First-principles data

Within PBE0-D3(BJ) on r2SCAN+rVV10 geometries, one Ar atom in non-crystalline SiO2 (remark: not checked against measurements; a learned potential made the glass) is found to have an E_sol (most stable site, vs. free gas, < 0 if bound, median of 5 cells) of -0.22 eV.